{"compound": "4H-SiC", "space_group": "P63mc", "system": "Si on C's site next to Ti on Si's site, 4H polytype, charge +3, spin 1/2, on the quasi-cubic site of C and the quasi-cubic site of Si, about Cs symmetry, nucleus: C with 4 Si at 1.87 to 1.90 Å, 3.74 Å from the atom with the most spin, mean of 2 alike", "method": "r²SCAN on HSE06 geometries", "remark": "the ground state is unsure", "N↑ − N↓ in the atom's Voronoi cell [electrons]": 0.011}